{"formula": "ZrIrSi(210) surface", "sg": "Pnma, #62", "xc": "r²SCAN", "workfunction [eV]": 4.37}
{"formula": "YSbSe3", "sg": "P21/m, #11", "xc": "r²SCAN", "magnetic moment [μ_B/atom]": 0.00}
{"formula": "CeSiBO5", "sg": "P31, #144", "xc": "r2SCAN (on a learned potential's structures, which DFT didn't relax again where its forces were small, with any size correction from that potential's own relaxations)", "diffusion barrier of interstitial copper along the most favourable path [eV]": 1.157}
{"formula": "Cu2HgGeTe2Se2", "sg": "C2", "xc": "HSE06+D3", "V/N [Å³/atom]": 24.8}